Simulation summary

bare hexagonal La2O3(0001), Si atom (in C3H9Si; bonded to 3 C, and to O of the surface) of the adsorbed product of the step SiMe3(NMe2) → SiMe3* + NMe2*, coverage 0.83 per nm²
functional: PBEsol ΔSCF on r²SCAN+rVV10 geometries
remark: its lab check passed, but had no case like this; the product may have lower forms; a little less sure, as it converged slowly
Si 2p3/2 BE (vs. E_vac of the adsorbate-free surface, one-point calibration to experiment): 105.36 eV

bare NiSi(010), in the setting Pnma, whose b is the shortest axis, surface Si atom (bonded to 4 Ni and Si, and to O of the adsorbate; level with the adsorbate-free surface's top heavy atom) beside intact adsorbed EtOH, coverage 0.89 per nm²
functional: PBEsol ΔSCF on r²SCAN+rVV10 geometries
remark: its lab check passed, but had no case like this; the thin slab distorts; the surface is metastable, as it has a lower form
Fermi-referenced Si 2p3/2 XPS binding energy calibrated to a single measured peak: 100.18 eV
Si 2p3/2 binding energy shift relative to the substrate peak: 0.41 eV

Si0.5Ge0.5(100)-(2×1) slab whose dimer atoms each carry one H, surface Si atom (bonded to Si and 2 Ge, and to O of the adsorbate; 0.1 Å below the adsorbate-free surface's top heavy atom) beside reacted CF3COOH (turned into C2H2F3O2 (with H from the slab, on Si)), areal coverage of 0.82 per square nanometer
functional: PBEsol ΔSCF on r²SCAN+rVV10 geometries
remark: one random arrangement of the alloy; other products may be lower
Si 2p3/2 BE (vs. E_vac of the adsorbate-free surface, one-point calibration to experiment): 104.90 eV
Si 2p3/2 binding energy shift relative to the substrate peak: 0.82 eV

clean Co(0001) surface, Si atom (in Cl2Si; bonded to 2 Cl, and to 2 Co of the surface) of reacted SiH2Cl2 (split into Cl2Si (on Co) and 2 × H (on Co)), areal coverage of 1.19 per square nanometer
functional: PBEsol ΔSCF on r²SCAN+rVV10 geometries
remark: its lab check passed, but had no case like this; other products may be lower
Fermi-referenced Si 2p3/2 XPS binding energy calibrated to a single measured peak: 100.47 eV

Si(110) with a full monolayer of H, one bound to each top Si atom, surface Si atom (bonded to 3 Si, and to Mo of the adsorbate; level with the adsorbate-free surface's top heavy atom) beside the adsorbed product of the step Si-H* + MoO2Cl2 → Si-MoO2Cl* + HCl, areal coverage of 0.80 per square nanometer
functional: HSE06 ΔSCF on r²SCAN+rVV10 geometries
remark: its lab check passed, but had no case like this; the product may have lower forms
Si 2p3/2 BE (vs. E_vac of the adsorbate-free surface, one-point calibration to experiment): 104.08 eV
Si 2p3/2 binding energy shift relative to the substrate peak: 0.13 eV

CoSi2(111) (bare, Si-Co-Si termination), surface Si atom (bonded to 3 Co and 3 Si, and to C of the adsorbate; level with the adsorbate-free surface's top heavy atom) beside intact adsorbed acetylacetone (enol), areal coverage of 0.91 per square nanometer
functional: r²SCAN ΔSCF on r²SCAN+rVV10 geometries
remark: its lab check passed, but had no case like this
Fermi-referenced Si 2p3/2 XPS binding energy calibrated to a single measured peak: 99.28 eV
Si 2p3/2 binding energy shift relative to the substrate peak: -0.11 eV
initial-state contribution to the Si 2p3/2 core-level shift relative to the substrate peak: 0.01 eV
ΔBE_final(Si 2p3/2) vs. substrate peak: -0.12 eV

H/4H-SiC(0001) (1 ML, atop Si)
functional: HSE06 ΔSCF on r²SCAN+rVV10 geometries
bulk-like Si 2p3/2 binding energy at about 4 Å depth (vacuum-level reference, calibrated using one measured line): 105.64 eV
bulk-like C 1s binding energy at about 4 Å depth (vacuum-level reference, calibrated using one measured line): 288.04 eV

amorphous Si2N2O with 1.7 NH2, 3.4 OH and 3.4 NH per nm², surface Si atom (bonded to O and 2 N, and to O of the adsorbate; 2.1 Å below the adsorbate-free surface's top heavy atom) beside reacted MeCHO (turned into C2H6NO (with NH2 from the slab, on Si)), areal coverage of 0.85 per square nanometer
functional: r²SCAN ΔSCF on r²SCAN+rVV10 geometries
remark: its lab check passed, but had no case like this; one small patch, and a learned potential made the glass; the surface is metastable, as it has a lower form; other products may be lower
Si 2p3/2 BE (vs. E_vac of the adsorbate-free surface, one-point calibration to experiment): 107.26 eV
Si 2p3/2 binding energy shift relative to the substrate peak: 0.60 eV
initial-state contribution to the Si 2p3/2 core-level shift relative to the substrate peak: 0.53 eV
ΔBE_final(Si 2p3/2) vs. substrate peak: 0.07 eV